r2SCAN+rVV10 gives CH2F2 adsorbed at the bare (-111) face of monoclinic HfO2 (non-dissociative adsorption, θ = 0.76 nm⁻²) a d_min(F_ads-Hf_surf) of 2.47 Å, a largest change in d(C–F) from the free to the adsorbed molecule of 0.027 Å and a largest change in d(C–H) from the free to the adsorbed molecule of -0.005 Å. r²SCAN predicts that O vacancy near the amorphous HfO2/amorphous InGa3Zn2O8 interface (z = 1.4 Å into amorphous InGa3Zn2O8, with z = 0 at interface 1) (remark: one site in one model; one charge is only metastable; includes a wider rearrangement of the stack; a lower structure may be missing; the same calculation in HSE06 missed its lab check) has a (+2/+1) charge transition level above the a-InGa3Zn2O8 VBM of 4.71 eV and a (+2/0) charge transition level above the a-InGa3Zn2O8 VBM of 3.07 eV. HSE gives interstitial Si in ZrO2 in Pca21 (with the pure elements as reservoirs) (remark: a lower state may be missing; not checked against measurements) an E_form at the VBM (q = -2) of 15.50 eV and an E_form at the VBM (q = -4) of 25.42 eV. r²SCAN predicts that a Re_Ti center in rutile TiO2 (spin-polarized, total moment 2 μB at charge state +1 and 3 μB at charge state 0, not the lowest-energy structure but a metastable one at charge state +1) (remark: depends on the cell's size; the host also self-traps holes; from an extrapolated curve; such barriers missed their lab check, and real ones can be far lower) has a hole capture barrier E_b (classical, CCD, initial charge state q = 0) of 0.54 eV.